First-principles data

Yb2Ge (space group Pnma) by r2SCAN meta-GGA => d_NN(Yb–Ge) 2.93 angstrom
Cs3NbF6 (space group P-1) by r2SCAN meta-GGA => m(Nb) 0.99 Bohr magnetons
NiIrZn2 (space group P4/mmm) by r2SCAN meta-GGA => Zn NQCC (absolute value) 13.4 MHz, highest NQR transition frequency for Zn 3.77 MHz
La2YFeSn (space group P4/mmm) by r2SCAN meta-GGA => mean atomic volume 27.6 Å³ per atom
Ce2W2N5H (space group Amm2) by r2SCAN meta-GGA => plasma energy 2.78 eV, root-mean-square Fermi velocity 2.37 ×10⁵ m/s, ρλ 22.6 ×10⁻¹⁶ Ω m², smallest principal plasma frequency 1.49 eV, ω_p,max 3.44 eV, ρ × λ (best axis) 17.1 ×10⁻¹⁶ Ω m²
Ti5Sb (space group P-62m) by r2SCAN meta-GGA => occupation n_3d per Ti atom 3.0, band center ε_3d − E_F of occupied Ti states -1.36 eV, occupation n_5s per Sb atom 1.5, band center ε_5s − E_F of occupied Sb states -10.84 eV, occupation n_5p per Sb atom 3.8, band center ε_5p − E_F of occupied Sb states -4.37 eV
CoAuS2 (space group P2/c) by r2SCAN meta-GGA => rigidity modulus 50.4 GPa, modulus of elasticity in tension 132 GPa, Poisson's ratio (μ) 0.31, mass density 8.00 g/cm³, bulk modulus (K) 113 GPa, universal anisotropic index 0.84
TaNb14Rh (space group Cmmm) by r2SCAN meta-GGA => CIE L* 82, CIE 1976 a* coordinate 1, b* 4, colour coordinate C* (CIELAB) 4